## As2BaCu4 in R-3m
PBEsol results
average DOS within approximately ±0.2 eV of the Fermi level: 0.296 states/eV per atom

## ordered SrS0.25Se0.75 in Pmmm
r²SCAN+D3(BJ) results
mean atomic volume: 29.5 A^3/atom

## ordered Mg0.25Hg0.25Zn0.5Se in P-4m2, -1.5% (001) biaxial strain
PBEsol results
remark: without LO-TO splitting
highest Γ-point phonon frequency: 322 1/cm

## Cd2Zr3O8 in C2/m
HSE06 results
remark: without LO-TO splitting
highest Γ-point phonon frequency: 665 1/cm